DFT results

At the harmonic transition-state theory on optB88-vdW//rev-vdW-DF2 level, Si3H8(ads) → SiH3SiH2SiH2(ads) + H(ads) on TiSi2(111) (C54 phase, Si termination, Si precoverage 8.8 nm⁻²) (1.36 nm² cell) (remark: the same calculation in rev-vdW-DF2 missed its lab check on clean surfaces' barriers) shows a log10 k_f(200 °C) in s⁻¹ of 3.1, a log10 k_f(300 °C) in s⁻¹ of 4.6, a log10 k_f(400 °C) in s⁻¹ of 5.7, a log₁₀(k_−1/s⁻¹), reverse step, per site with θ = 1 for each reacting adsorbate, T = 300 °C of 0.7 and a log10 of the fraction of gas-phase collisions with the surface that lead to reaction at 300 °C of -6.8. According to transition-state theory on optB88-vdW//r2SCAN+rVV10, (cyclopentadienyl)tris(dimethylamido)hafnium adsorbed on a full inhibitor layer of octylphosphonic acid (bound by OctPO3H2 → PC8H18O3* + ½ H2; 5.4 per nm²) on bare W(110) (1.48 nm² cell) (remark: not checked against measurements; with estimated vibrations) has a log10 of the molecular desorption rate constant in s⁻¹ at 150 °C of 10.7 and a log10 of the molecular desorption rate constant in s⁻¹ at 250 °C of 12.3. According to CCSD(T)//ωB97X-D3(BJ), gaseous CBr3I (name: tribromoiodomethane) (remark: not checked against measurements) has an electron affinity (vertical) of 0.98 eV, an EA_ad of 1.83 eV and a VDE (anion) of 2.59 eV. According to LC-ωPBE-D3(BJ)/SMD//B3LYP-D4 with no outer waters, the aqueous conversion of [B(C2H4NO2)(OH)2] (tetrahedral, singlet, ligand bound by 1 amine N and 1 carboxyl O) to [B(C2H5NO2)(OH)3] (tetrahedral, singlet, ligand bound by 1 carboxyl O, protonated at amine N) (balanced by liquid water; ligand, in any protonation state: glycinate) (remark: not checked against measurements) has a standard free energy change ΔG° at 25 °C of 30.2 kJ mol⁻¹. According to PBEsol on HSE06 geometries, P on Al's site in alpha-Al2O3 [R-3c] (charge -3, spin 1/2, about C1 symmetry, nucleus: O with 3 Al at 1.77 to 1.83 Å, 2.38 Å from the atom with the most spin) (remark: this charge is never the stable one) has a ¹⁷O hyperfine coupling (A_xx + A_yy + A_zz)/3 of -74.7 MHz, a ¹⁷O dipolar hyperfine coupling T (A∥ = a_iso + 2T) of -13.5 MHz, a ¹⁷O NQCC of 3.07 MHz and a net unpaired spin inside the atomic Voronoi polyhedron of 0.091 electrons. At the PBEsol level, Sc-doped wurtzite AlN with Sc on 8.33% of cation sites ((0001) film at +2% biaxial strain, one quasi-random Al44Sc4N48 cell) (remark: not checked against measurements) shows a basal-plane static dielectric constant at fixed strain of 9.05 and a static dielectric tensor component ε_33 at fixed strain of 11.46. According to LC-ωPBE-D3(BJ)/SMD//B3LYP-D4, the aqueous-phase hydrolysis of the Mo-O linkage by H3O⁺ in the MoO2(OH)-OMoO2OH cluster representing MoO3 (3 further explicit waters, etchant at 1 mol/L, hydrolysis) (remark: this method missed its lab check; probably too high, as the hydronium must stay beside the bond; includes the metal's uptake of water; the metal may hold too few waters; forms with a further bridge, which can be much lower, were left out) has a ΔG(separated reactants → reactant complex) at 25 °C of 33.2 kJ mol⁻¹ and a ΔG(separated reactants → product complex) at 25 °C of 55.6 kJ mol⁻¹. At the PBEsol + dilute-defect thermodynamics level, a Ta_i center in Al3Ta [I4/mmm] (D022 structure) (remark: not checked against measurements; a host atom left its site as it relaxed; may not be converged with the cell's size) shows an effective energy of formation of the defect at low temperature, stoichiometric crystal of 5.33 eV.